DFT results

- orthorhombic AlCuNBr [I212121], neutral vacant copper site, 32-atom supercell, +1.6% in-plane biaxial strain, (001)-oriented in the ordered crystal's frame, pure-element reservoirs: PET-OMat-S+D3(BJ) (machine-learned potential) formation energy 0.79 eV
- monoclinic Nb3TaSe8 [P2/m], neutral vacant selenium site (site 3 of 4), pure-element reservoirs, 24-atom supercell: GGA-PBEsol formation energy 3.32 eV
- ScAlN2 [Pna21], neutral N vacancy (site 1 of 2), 32-atom cell, from the pure elements: SevenNet-0 (machine-learned potential) formation energy 4.46 eV
- trigonal Sc2Ge2Te5 [P-3m1], neutral tellurium-on-germanium antisite, pure-element reservoirs, 36-atom supercell: DFT-LDA (remark: doubtful: it includes the strain energy of another functional's geometry) formation energy 1.63 eV